r2SCAN meta-GGA predicts that Hf3ZrMn2 (P4/mmm) has a Hf 5d projected DOS at the Fermi level (states/eV per Hf atom) of 0.80, a Zr 4d projected DOS at the Fermi level (states/eV per Zr atom) of 0.71 and a Mn 3d projected DOS at the Fermi level (states/eV per Mn atom) of 0.47.
r2SCAN meta-GGA predicts that GaPdSc4Zn2 (R-3m) has a gallium 4s occupation number per atom of 1.3, a band center ε_4s − E_F of occupied Ga states of -6.64 eV, a gallium 4p occupation number per atom of 3.0 and a band center ε_4p − E_F of occupied Ga states of -2.35 eV.